Calculated properties

Q: What does ωB97X-D3(BJ) give for the product complex of the gas-phase protolysis Hf(N(CH3)2)3Cp + CH3OH → Hf(N(CH3)2)2(CH3O)Cp + HN(CH3)2 (spin-zero state)?
A: The H–N separation for the bond created by the reaction is 1.02 Å and the Mayer bond order of the H–N bond formed in the reaction is 0.94.

Task: estimate the ωB97X-D3(BJ) result for the transition state at which SiH₂Cl₂ silylates Hf(N(CH₃)₂)4 in the gas phase, yielding Hf(N(CH₃)₂)3(SiHCl₂) + HN(CH₃)₂ (reaction step 2 of 2 on the singlet potential energy surface).
Answer: H–N separation for the bond created by the reaction 1.02 Å and Mayer bond order of the H–N bond formed in the reaction 0.90

Q: What does ωB97X-D3(BJ) give for the encounter complex of the gas-phase protolysis Zr(N(CH₃)₂)4 + HCOOH → Zr(N(CH₃)₂)3(HCOO) + HN(CH₃)₂ (spin-zero state)?
A: The H–N separation for the bond created by the reaction is 1.60 Å and the Mayer bond order of the H–N bond formed in the reaction is 0.17.

Q: What does ωB97X-D3(BJ) give for the transition state of the gas-phase addition Nb((CH3)3CN)(N(CH3)2)3 + N2H4 → Nb((CH3)3CNH)(N(CH3)2)3(NH2NH) (singlet-state reaction)?
A: The length of the H-N bond being cleaved is 1.38 Å, the Mayer bond order of the breaking H–N bond is 0.38, the forming Nb–N bond length is 2.32 Å, the Mayer's bond order for the nascent niobium-nitrogen bond is 0.62, the forming H–N bond length is 1.23 Å and the Mayer's bond order for the nascent hydrogen-nitrogen bond is 0.45.

Task: estimate the ωB97X-D3(BJ) result for the transition state of the gas-phase addition MoO2(acac)2 + N2H4 → MoO(NH2NH)(acac)2(OH) (singlet path; acac: acetylacetonate).
Answer: length of the H-N bond being cleaved 1.31 Å, Mayer bond order of the breaking H–N bond 0.40, forming Mo–N bond length 2.21 Å, Mayer's bond order for the nascent molybdenum-nitrogen bond 0.86, forming H–O bond length 1.17 Å and Mayer's bond order for the nascent hydrogen-oxygen bond 0.54

Task: estimate the ωB97X-D3(BJ) result for the gas-phase addition MoO2(acac)2 + NH3 → Mo(NH2O)(acac)2(OH) (acac: acetylacetonate).
Answer: interatomic distance of the former H–N bond in the product 3.53 Å, Mayer bond order of the broken H-N bond in the product 0.00, distance between the newly bonded H and O atoms in the product 0.96 Å, Mayer bond order of the new H-O bond in the product 0.94, distance between the newly bonded N and O atoms in the product 1.38 Å and Mayer bond order of the new N-O bond in the product 1.01